DFT results

When URb$_2$I$_6$ (P2$_1$/c) is calculated with r2SCAN+U, the mean net atomic charge of Rb from Bader analysis is 0.85 e, the mean net atomic charge of U from Bader analysis is 2.03 e and the mean net atomic charge of I from Bader analysis is -0.62 e.